Simulation summary

Formula & System & Method & Remark & Adsorption energy before reaction (negative if bound) [eV] & Reaction energy (from the separated reactants to the product) [eV] \\
\hline
Si(100)(2×1)-H, one H atop each dimer atom & etch step (*Si)2(*SiH)SiH + HCl(g) → (*Si)(*SiH)SiHCl + *SiH (HCl breaking the Si-Si back bond), periodic surface cell, 1.18 nm² in area & r2SCAN+rVV10 & not checked against measurements & -0.17 & -0.22 \\